Calculated properties

r2SCAN+rVV10 shifted to the HSE06 gap predicts that C21H14ClFO2 (space group #2) has an absorption threshold for vertical transitions at α = 1 μm⁻¹ of 3.17 eV, a computed E_onset − E_g of 0.00 eV, an absorption threshold for vertical transitions at α = 10 μm⁻¹ of 3.22 eV, an optical absorption coefficient for vertical transitions at a wavelength of 589 nm of 0.00 per μm and a η_max of an ideal 0.5 μm thick solar cell (direct transitions only) of 3.0 %.